DFT results

crystal & space group & system & theory & remark & result \\
\hline
YFeGa & P4/nmm & - & PBEsol+SOC & - & DOS near EF (about ±0.2 eV) 0.814 states/eV per atom \\
AgZn5 & Cmmm & - & SOGGA & - & DOS near EF (about ±0.2 eV) 0.280 states/eV per atom; energy difference ΔE with respect to the P-62m phase 45.93 meV per atom \\
MnAgCuAl & F-43m & (001) plane strained biaxially by +2% & vdW-DF-cx & - & DOS near EF (about ±0.2 eV) 0.337 states/eV per atom; average band velocity magnitude at EF 7.693 10⁵ m/s; spin polarization near EF -7.42 %; maximum atom-resolved spin moment 3.661 Bohr magnetons \\
VAu3 & Pm-3m & keeping the VPt3 lattice & r²SCAN & - & DOS near EF (about ±0.2 eV) 0.654 states/eV per atom; average band velocity magnitude at EF 3.331 10⁵ m/s; spin polarization near EF 32.37 %; maximum atom-resolved spin moment 2.769 Bohr magnetons \\
Ni5In3 & Cmmm & +0.8% biaxial strain in the (010) plane & r²SCAN & - & DOS near EF (about ±0.2 eV) 0.567 states/eV per atom; E(ε) − E(0) 1.025 meV per atom; average in-plane normal stress (+ tensile, − compressive) 1.516 GPa \\
PdNb2S6 & C2/m & +2% uniaxial strain parallel to [010] & rev-vdW-DF2 & - & DOS near EF (about ±0.2 eV) 0.145 states/eV per atom \\
HgTcF6 & C2/m & +2.25% shear strain between [001] and [010] & LDA & doubtful: the average over energy may be far from the value at the Fermi level itself, and can even change the other way & DOS near EF (about ±0.2 eV) 1.507 states/eV per atom \\
Ir2Cu5 & R-3m & on the lattice of Co2Cu5 & PBEsol & - & DOS near EF (about ±0.2 eV) 0.475 states/eV per atom \\
RuNi3GeSi3 & R3 & - & r²SCAN & - & DOS near EF (about ±0.2 eV) 0.332 states/eV per atom \\
AgPtCu2 & P2/c & (001) plane strained biaxially by +2% & LDA & - & DOS near EF (about ±0.2 eV) 0.393 states/eV per atom \\
La2Pt2SiGe3 & Amm2 & +1.5% uniaxial strain along [001] & OFR2 & - & DOS near EF (about ±0.2 eV) 0.361 states/eV per atom \\
AgCuBi & I4/mmm & - & LDA & - & DOS near EF (about ±0.2 eV) 0.424 states/eV per atom; Hill shear modulus 23.57 GPa; VRH Young's modulus 65.08 GPa; elastic tensor component C11 128.1 GPa; elastic tensor component C12 54.69 GPa; elastic tensor component C13 81.29 GPa \\
SnSb3 & I4/mmm & - & r²SCAN & - & DOS near EF (about ±0.2 eV) 0.454 states/eV per atom; energy difference ΔE with respect to the R-3m phase 34.68 meV per atom \\
FePtAl2 & P4/mmm & - & r2SCAN-L & - & DOS near EF (about ±0.2 eV) 0.217 states/eV per atom; average band velocity magnitude at EF 5.834 10⁵ m/s \\
Nb3B4 & Immm & uniaxial strain ∥ [100]: +3.6%, transverse dimensions constant & r²SCAN & - & DOS near EF (about ±0.2 eV) 0.283 states/eV per atom; E(ε) − E(0) 22.32 meV per atom; applied uniaxial stress (σ > 0 for tension) 18.38 GPa \\
SrAuBi & R3m & - & r2SCAN+SOC & - & DOS near EF (about ±0.2 eV) 0.147 states/eV per atom \\